| crystal | space group | case | functional | remark | surface energy [J m⁻²] |
|---|---|---|---|---|---|
| (1 1 0) orthorhombic La3InGe surface | Fmmm | 11.6 Å film | HISS | doubtful: it includes the strain energy of another functional's geometry | 1.1 |